With transition-state theory on rev-vdW-DF2//r2SCAN+rVV10, we obtain for the reaction O-H* + TiCl4 → O-TiCl3* + HCl at a full inhibitor layer of bis(dimethylamino)dimethylsilane (bound by SiMe2(NMe2)2 + H* → SiC4H12N* + C2H7N; 2.1 per nm²), less one molecule per cell, on a-SiO2 with a surface OH coverage of 4.1 per nm² (cell footprint 1.45 nm², gas pressure set to 10 Pa) (remark: not checked against measurements; a higher saddle may lie on the way; an unconfirmed saddle; one patch of a glass that a learned potential made; the reference layer relaxed to a lower form; the slab has a lower form; with estimated vibrations) an Arrhenius activation energy of the reaction from the adsorbed state at 250 °C of 0.46 eV, a decadic logarithm of the rate coefficient in s⁻¹ for reaction out of the adsorbed state at 250 °C of 8.6, a log10 of the rate constant of the reverse reaction in s⁻¹ at 250 °C of 11.3 and a log10 γ (γ = reaction probability per collision) at 250 °C of -5.6.
With ωB97M(2) with measured sublimation enthalpies, we obtain for the reaction Ru(EtCp)2(g) + 5/2 (CH3)3CNH2(g) → Ru(s) + 43/4 C2H4(g) + 5/2 HCN(g) (remark: the same calculation in ωB97M-V missed its lab check) a Δ_rH(298 K) of 12.27 eV.
With r2SCAN + dilute-defect thermodynamics with r2SCAN vibrations, we obtain for V vacancy in Al3V (space group I4/mmm) (D022 structure) (remark: this method missed its lab check on diffusion in compounds; uses lower magnetic states in which it wasn't relaxed) a base-10 logarithm of the equilibrium number of defects per lattice site at 400 °C in the stoichiometric compound of -9.7, a log10 c_eq (per lattice site) at 400 °C, Al-rich by 0.2 at.% of -2.6 and a log10 c_eq (per lattice site) at 400 °C, V-rich by 0.2 at.% of -15.0.
With B2GP-PLYP-D3(BJ)//ωB97X-D3(BJ), we obtain for gas-phase negative ion formation via e⁻ + InF2I → InFI + F⁻ (remark: not checked against measurements) an E_th (thermochemical, 0 K) of 0.99 eV.